With hybrid DFT (HSE06), we obtain for C3Fe2O9 [R3] a sizes of the largest moments within atomic spheres (Fe) of 4.06 μB.